Computed values

rutile-structured TiO2 with 1 aluminum substituted for titanium and 1 interstitially incorporated hydrogen per 8 formula units, lowest-energy ordering identified, epitaxial (001) film strained biaxially by +2%, P1, parent rutile axes with a ≤ b, single-domain state at T = 0 K, strain held fixed / r2SCAN+rVV10 with PBEsol's Born charges and ε∞ (remark: this method missed its lab check; r2SCAN+rVV10 missed a lab check of how strain shifts anatase's soft mode; undoped rutile TiO2 comes out much too soft) / induced polarization along the film normal at E = 1 MV/cm (softer bias polarity): 12.39 μC/cm² / capacitive energy density at 1 MV/cm (E ⊥ film plane, softer bias direction): 6.00 J/cm³